{"compound": "LiSrAs", "space_group": "P6₃/mmc, No. 194", "method": "r2SCAN+rVV10", "conduction-band effective mass [mₑ]": 0.45}
{"compound": "PtTaTe₅", "space_group": "Cmcm, No. 63", "method": "r2SCAN+rVV10", "signed spin polarisation of the current (majority +, minority −) [%]": 0.0, "rms Fermi velocity [10⁵ m/s]": 7.27, "smallest unscreened plasma frequency for any polarisation direction [eV]": 0.92, "ρ0λ [10⁻¹⁶ Ω m²]": 40.2, "resistivity–mean free path product along the most favorable axis [10⁻¹⁶ Ω m²]": 22.9, "ρλ figure of merit along the least favorable axis [10⁻¹⁶ Ω m²]": 293.4}
{"compound": "PbBrCl₃", "space_group": "C2/m, No. 12", "method": "r2SCAN+rVV10", "static dielectric constant ε0": 22.4}
{"compound": "cadmium pyrotantalate", "space_group": "Fd3̄m, No. 227", "method": "DFT (r2SCAN)", "magnetic moment [μ_B/atom]": 0.00}
{"compound": "FeMo₂S₄", "space_group": "C2/c, No. 15", "method": "DFT (r2SCAN)", "conduction-band effective mass [mₑ]": 2.99}
{"compound": "Ba2UO2Br2F4", "space_group": "I4/mmm", "method": "DFT (r2SCAN)", "volume per atom [A^3/atom]": 21.5}
{"compound": "YPdIn₂", "space_group": "Cmcm, No. 63", "method": "DFT (r2SCAN)", "signed spin polarisation of the current (majority +, minority −) [%]": 0.0}
{"compound": "ErAlWO₆", "space_group": "P312, No. 149", "method": "DFT-PBEsol", "isochoric thermal pressure coefficient γV at room temperature calculated with PBEsol [MPa/K]": 2.35, "range of the linear thermal expansion coefficient α over the three axes at room temperature calculated with PBEsol [×10⁻⁶ K⁻¹]": 1.3}
{"compound": "AgScSe2", "space_group": "P-3m1", "method": "r2SCAN+rVV10", "magnetic moment [μ_B/atom]": 0.00}
{"compound": "Pb₃I₂Br₄", "space_group": "P3̄m1, No. 164", "method": "r2SCAN+rVV10", "remark": "without LO-TO splitting", "top zone-centre optical mode [cm⁻¹]": 140}
{"compound": "AsTeCl", "space_group": "P21/c", "method": "r2SCAN+D4", "E_form [eV/atom]": -0.36}
{"compound": "Cs₂PbGeBr₆", "space_group": "Fm3̄m, No. 225", "method": "r2SCAN+rVV10", "volume per atom [A^3/atom]": 36.7}